DFT results

compound	space group	functional	volume [Å³/atom]
orthorhombic Sr4SeTe3	Cmmm, #65	LDA+SOC	33.2